Relaxed structures from a DFT study of the gas-phase addition WOCl4 + HBr → W(OH)BrCl4

They can include metastable forms and fragments. Learned potentials proposed many of the starting structures.

A free molecule (1 Br, 4 Cl, 1 H, 1 O and 1 W atoms, singlet), relaxed in ωB97X-D3(BJ):
8
pbc="F F F"
W 0.129 -0.176 -0.211
Br -0.938 2.062 -0.437
Cl 2.195 0.75 0.109
Cl 0.488 -0.011 -2.45
Cl 1.077 -2.214 0.113
Cl -1.834 -1.249 -0.683
O -0.333 0.056 1.553
H -0.782 0.782 2.007
